Computed values

formula; symmetry; case; theory; remark; result
diamond cubic Si; Fd-3m; Pd_i defect, in the lowest form on its migration path; DFT-HSE06; the same calculation in r2SCAN missed its lab check; relaxation volume (charge 0) 8.0 Å³
amorphous In-Ga-Zn-O (In:Ga:Zn = 1:3:6); -; "Ga atom (neighbours O at 1.82, 1.83, 1.84 and 1.86 Å; nearest metal Zn at 2.91 Å; 2.6 Å from the defect) at interstitial H (charge 0; as H on metal; nearest metals Zn at 1.7 Å, In at 2.3 Å, Zn at 2.5 Å, Ga at 2.6 Å and Ga at 3.2 Å)"; HSE06 on r²SCAN geometries; "a learned potential made the glass; the structure isn't a minimum in HSE06; this method's Ga and In couplings were 30 to 70% too small in two measured radicals; the isotropic part lacks core polarization; this form is never the stable one in HSE06"; "isotropic ⁶⁹Ga hyperfine coupling -23.3 MHz; principal ⁶⁹Ga hyperfine value (smallest in size) -22.6 MHz; principal ⁶⁹Ga hyperfine value (middle in size) -23.3 MHz; principal ⁶⁹Ga hyperfine value (largest in size) -23.9 MHz"